Calculated properties

[MACE-MPA-0 (machine-learned potential)] La2Fe2Al2C (C2/m, no. 12), (010) surface plane, 6.3 Å film: γ_surf = 1.26 J/m^2
[r2SCAN+D3(BJ)] Cd3HgS2Te2 (P3m1, no. 156), (11-20) surface plane, 10.9 Å film (remark: doubtful: it includes the strain energy of another functional's geometry): γ_surf = 0.29 J/m^2
[r²SCAN] Cr2Pd6Ni (Fmmm, no. 69), (010) surface plane, 11.1 Å film (remark: not the ground state; doubtful): γ_surf = 1.43 J/m^2
[PBEsol] Ta5VMo4 (P4/mmm, no. 123), (110) surface plane, 4.5 Å film: γ_surf = 2.92 J/m^2
[PBEsol] FePd2Ni6 (C2/m, no. 12), (010) surface plane, 7.1 Å film: γ_surf = 2.44 J/m^2
[WC] Mg2ZnO3 (Cmmm, no. 65), (010) surface plane, 19.1 Å film (remark: doubtful: it includes the strain energy of another functional's geometry): γ_surf = 1.05 J/m^2
[PBEsol] HfO2 (P42/nmc), (101) surface, 8.8 Å film: γ_surf = 1.23 J/m^2
[PET-OMat-S (machine-learned potential)] V3W6Cr2 (C2/m, no. 12), (110) surface plane, 12.7 Å film: γ_surf = 3.19 J/m^2
[r²SCAN] YNi2Cu (R-3m), (11-20) surface, 4.0 Å film: γ_surf = 1.71 J/m^2
[r²SCAN] PbSn2Te3 (Immm, no. 71), (010) surface plane, 9.5 Å film: γ_surf = 0.24 J/m^2
[r2SCAN+D3(BJ)-ATM] RaBe2P2 (I4/mmm, no. 139), (100) surface plane, 9.4 Å film: γ_surf = 1.04 J/m^2
[r²SCAN] SrFeRhAs2 (I-4m2), (100) surface, 4.0 Å film: γ_surf = 0.84 J/m^2